Simulation summary

Crystal; Symmetry; System; Method; Result
Al₃InO₆; Cm, no. 8; +2.4% biaxial strain in the (010) plane; DFT (PBEsol); "energy relative to the unstrained cell 12.61 meV/atom; mean in-plane stress, positive in tension 7.934 GPa"
MnPdNi2; P4mm; -; DFT (LDA); net magnetic moment 1.3 μB/atom